DFT results

Ba4OI6 (P6_3mc, No. 186) by r2SCAN+rVV10 and r2SCAN => largest longitudinal e 0.16 C/m², largest longitudinal d 7.0 pC/N, largest shear d 7.2 pC/N, size of hydrostatic d 1.6 pC/N, largest longitudinal g 91.4 mV m/N, largest thickness coupling k2 0.9 %
La2(CN2)NCl (Cmmm, No. 65) by DFT-r2SCAN => energy above hull 0.0 meV/atom, cohesive energy 6.05 eV/atom, density 4.77 g/cm³